Calculated properties

formula & symmetry & method & remark & result & lab value \\
\hline
AlAs$_{2}$Mn & P3m1 & r²SCAN & - & maximum atomic magnetic moment μ$_{max}$ 3.99 Bohr magnetons; saturation magnetic polarisation J$_{s}$ 0.56 T; magnitude of the spin polarization at the Fermi level 100 %; E(lowest non-FM order) − E(FM) 23 meV per magnetic atom & - \\
YFeNi4 & Cmmm & r²SCAN & - & maximum atomic magnetic moment μ$_{max}$ 2.97 Bohr magnetons; saturation magnetic polarisation J$_{s}$ 0.62 T; magnitude of the spin polarization at the Fermi level 40 %; E(lowest non-FM order) − E(FM) 62 meV per magnetic atom & YFeNi4 (P6/mmm): saturation moment per atom 0.597 μB \\
CdCuGeO$_{4}$ & Pnma & HSE & - & maximum atomic magnetic moment μ$_{max}$ 0.77 Bohr magnetons; saturation magnetic polarisation J$_{s}$ 0.00 T; E(lowest non-FM order) − E(FM) -1 meV per magnetic atom & - \\
CoOsP & Pnma & r²SCAN & the magnetic order is undecided & maximum atomic magnetic moment μ$_{max}$ 1.76 Bohr magnetons; saturation magnetic polarisation J$_{s}$ 0.00 T; magnitude of the spin polarization at the Fermi level 0.00 %; E(lowest non-FM order) − E(FM) -1.5 meV per magnetic atom & - \\
CaPaF6 & Fm-3m & r²SCAN & the magnetic order is undecided & maximum atomic magnetic moment μ$_{max}$ 0.82 Bohr magnetons; saturation magnetic polarisation J$_{s}$ 0.07 T & - \\
4Hb-tantalum disulfide & - & r2SCAN+rVV10 & - & maximum atomic magnetic moment μ$_{max}$ 0.26 Bohr magnetons; saturation magnetic polarisation J$_{s}$ 0.00 T; magnitude of the spin polarization at the Fermi level 0.00 %; E(lowest non-FM order) − E(FM) -25 meV per magnetic atom & - \\
LiO$_{4}$Ti$_{3}$ & I4/mmm & r²SCAN & the magnetic order is undecided & maximum atomic magnetic moment μ$_{max}$ 0.66 Bohr magnetons; saturation magnetic polarisation J$_{s}$ 0.05 T; magnitude of the spin polarization at the Fermi level 15 % & - \\
Ba3PdV4(PO4)8 & C2/m & r2SCAN+U & - & maximum atomic magnetic moment μ$_{max}$ 1.41 Bohr magnetons; saturation magnetic polarisation J$_{s}$ 0.00 T; E(lowest non-FM order) − E(FM) -12 meV per magnetic atom & - \\
In2Ti3Cl8 & R3m & r2SCAN+rVV10 & - & maximum atomic magnetic moment μ$_{max}$ 0.96 Bohr magnetons; saturation magnetic polarisation J$_{s}$ 0.00 T; E(lowest non-FM order) − E(FM) -20 meV per magnetic atom & - \\
Ca$_{7}$MgO$_{12}$V$_{4}$ & P3m1 & HSE & - & maximum atomic magnetic moment μ$_{max}$ 2.22 Bohr magnetons; saturation magnetic polarisation J$_{s}$ 0.00 T; E(lowest non-FM order) − E(FM) -116 meV per magnetic atom & - \\
Y2Hf3Ge4 & Pnma & r²SCAN & - & maximum atomic magnetic moment μ$_{max}$ 0.19 Bohr magnetons; saturation magnetic polarisation J$_{s}$ 0.06 T; magnitude of the spin polarization at the Fermi level 7 % & - \\
Ni2SeS & R3m & r²SCAN & - & maximum atomic magnetic moment μ$_{max}$ 0.63 Bohr magnetons; saturation magnetic polarisation J$_{s}$ 0.01 T; magnitude of the spin polarization at the Fermi level 9 %; E(lowest non-FM order) − E(FM) -8 meV per magnetic atom & - \\